First-principles data

r²SCAN+rVV10 predicts that the reaction BH2* + H* → BH* + H2(g) (elimination from an adsorbed fragment; the group's H leaves with the other site's H) at two bonded surface atoms (Ge-BH2 and Ge-H) on Si(110) slab with the remaining surface sites capped by H atoms (cell area 1.25 nm²) has a ZPE correction to the reaction energy, to the separated products of -0.17 eV. r²SCAN+rVV10 gives the reaction (O)2AlCl* + H2O → (O)2Al(OH)* + HCl (co-reactant's ligand exchange; following O-H* + AlCl3 → O-AlCl2* + HCl and then O-H* + O-AlCl2* → (O)2AlCl* + HCl; the grafted Al is bonded to two O and one OH of the surface) on amorphous SiO2 with 4.1 OH per nm² (1.45 nm² cell) (remark: one patch of a glass that a learned potential made) a reaction zero-point energy change ΔZPE (infinitely separated reactants to infinitely separated products) of -0.05 eV. r²SCAN+rVV10 gives the etch step (*Ge)(*GeH)GeF2 + F2(g) → (*GeH)GeF3 + *GeF (F2 breaking the Ge-Ge back bond; once the site has reacted with 1 HF) on H-Ge(110) surface with each top Ge atom singly terminated (cell area 1.36 nm²) a vibrational zero-point correction to the product energy with respect to the infinitely separated reactants of 0.06 eV. r²SCAN+rVV10 predicts that the etch step (*N)2(*NH)Si(CH3) + HCl(g) → (*N)2(*NH)SiCl + CH4(g) (HCl replacing CH3) on β-Si3N4(0001) with 6.0 × 10¹⁴ NH2/cm² and 6.0 × 10¹⁴ NH/cm² (cell area 1.50 nm²) has a ZPVE term in ΔEr (sep. reactants → sep. products) of 0.07 eV. r²SCAN+rVV10 gives the reaction AlHMe2 → AlMe2* + H* (dissociative adsorption) on bare Pt(111) (1.07 nm² cell) (remark: its electronic state is in doubt; other bonds change too) a ΔE_ZPE of the product state, referenced to the separated reactants of 0.08 eV. r²SCAN+rVV10 predicts that the etch step F2(g) → F (on the site's neighbour Si) + F (on the site's own Si), with the surface's Si-Si (the named bond) parted (the first reaction of F2 near the Si-Si chain bond of (*Si)(*SiH)2SiH) on H-Si(110) surface with each top Si atom singly terminated (cell area 1.25 nm²) has a vibrational zero-point correction to the product energy with respect to the infinitely separated reactants of 0.10 eV. r²SCAN+rVV10 predicts that the etch step *ZrBr + HBr(g) → *ZrBr-Br + H (on 1 O), where Br is shared with Zr (HBr splitting its H-Br bond; once the site has reacted with 1 HBr) on bare monoclinic ZrO2(-111) (1.33 nm² cell) (remark: other bonds change too; the product isn't quite the equation's) has a zero-point contribution to the reaction energy, referenced to the separated reactants and taken to the product of 0.14 eV.